DFT results

wurtzite AlN (space group P63mc), Zn on Al's site next to Zr on Al's site, charge +1, spin 1/2, about Cs symmetry, nucleus: N with 4 Al at 1.89 to 1.90 Å, 2.92 Å from the atom with the most spin by PBEsol on HSE06 geometries → isotropic ¹⁴N hyperfine coupling a 1.75 MHz, axial ¹⁴N hyperfine coupling b (A∥ = a + 2b) 2.72 MHz, quadrupole coupling eQVzz/h of ¹⁴N 0.33 MHz, net spin on the atom (in its Voronoi cell) 0.052 electrons
GaN, magnesium–arsenic complex (MgGa–AsN), charge 0, spin 1/2, about C3v symmetry, nucleus: N with 3 Ga at 1.91 to 1.93 Å and 1 Mg at 2.00 Å, 3.24 Å from the atom with the most spin, mean of 3 alike by DFT-HSE06 → isotropic ¹⁴N hyperfine coupling a 7.57 MHz, axial ¹⁴N hyperfine coupling b (A∥ = a + 2b) 3.38 MHz, quadrupole coupling eQVzz/h of ¹⁴N -1.85 MHz, field-gradient asymmetry η 0.22, net spin on the atom (in its Voronoi cell) 0.064 electrons, net s spin on the atom (in its PAW sphere) 0.003 electrons
c-BN, titanium-for-boron substitution (TiB), charge -1, spin 1, about Td symmetry, nucleus: N with 4 B at 1.56 to 1.59 Å, 3.0 Å from the atom with the most spin, mean of 12 alike by DFT-HSE06 → isotropic ¹⁴N hyperfine coupling a 0.15 MHz, axial ¹⁴N hyperfine coupling b (A∥ = a + 2b) 0.20 MHz, net spin on the atom (in its Voronoi cell) 0.004 electrons
β-Si3N4, vacancy–hafnium complex (VN–HfSi), charge 0, spin 1/2, on the N site with 3 Si at a mean 1.73 Å, about Cs symmetry, nucleus: N with 3 Si at 1.72 to 1.75 Å, 3.52 Å from the atom with the most spin, mean of 2 alike by DFT-HSE06 → isotropic ¹⁴N hyperfine coupling a 11.9 MHz, axial ¹⁴N hyperfine coupling b (A∥ = a + 2b) 2.17 MHz, quadrupole coupling eQVzz/h of ¹⁴N -2.24 MHz, field-gradient asymmetry η 0.11, net spin on the atom (in its Voronoi cell) 0.042 electrons, net s spin on the atom (in its PAW sphere) 0.004 electrons